compound  case  functional  remark  result
SiO2 (amorphous, Si-CH3 surface density 4.1/nm²)  reaction C-H* + RuO4 → C-(RuO4·H)*, surface cell area 1.45 nm², p = 10 Pa  transition-state theory on optB88-vdW//r2SCAN+rVV10  r2SCAN+rVV10 missed its lab check on sticking probabilities; a lower, reacted state exists; may include the release of crowding strain; one patch of a glass that a learned potential made; the slab may have a lower form  Arrhenius Ea of the reaction from the adsorbed state at 250 °C 1.30 eV; log10(k/s⁻¹) from the adsorbed state at 250 °C -0.9; log10 of the reverse rate constant in s⁻¹ at 250 °C -2.4; log10 of forward reaction events per site per second at 250 °C, disregarding the reverse reaction -6.7
bare W(110)  reaction [C5H4N]* + HfCp2Me2 → Me* + [C5H4N]Hf(C5H5)2Me* (HfCp2Me2 = bis(cyclopentadienyl)dimethylhafnium) at a full inhibitor layer of pyridine (bound by pyridine → C5H4N* + ½ H2; 4.7 per nm²), 1.48 nm² cell, gas at 10 Pa  transition-state theory on r2SCAN+rVV10  not checked against measurements; a higher saddle may lie on the way; from a constrained structure, not a true saddle; with estimated vibrations  Arrhenius Ea of the reaction from the adsorbed state at 250 °C 2.37 eV; log10 of the prefactor of the reaction from the adsorbed state in s⁻¹ at 250 °C 10.0; log10(k/s⁻¹) from the adsorbed state at 250 °C -12.8; log10 of the reverse rate constant in s⁻¹ at 250 °C 7.2; log10 of forward reaction events per site per second at 250 °C, disregarding the reverse reaction -21.0
β-Si3N4(0001) with 6.0 OH and 6.0 NH per nm²  reaction Ru(tmm)(CO)3 → Ru(tmm)(CO)2* + CO (Ru(tmm)(CO)3 = tricarbonyl(trimethylenemethane)ruthenium) at a full inhibitor layer of bis(dimethylamino)dimethylsilane (bound by SiMe2(NMe2)2 + H* → SiC4H12N* + C2H7N; 2.0 per nm²), less one molecule per cell,, 1.50 nm² cell, gas at 10 Pa  transition-state theory on r2SCAN+rVV10  not checked against measurements; the reference layer relaxed to a lower form; the slab has a lower form; with estimated vibrations  Arrhenius Ea of the reaction from the adsorbed state at 250 °C 1.66 eV; log10 of the prefactor of the reaction from the adsorbed state in s⁻¹ at 250 °C 13.7; log10(k/s⁻¹) from the adsorbed state at 250 °C -2.4; log10 of the reverse rate constant in s⁻¹ at 250 °C 10.3; log10 of the reactive sticking coefficient at 250 °C -14.3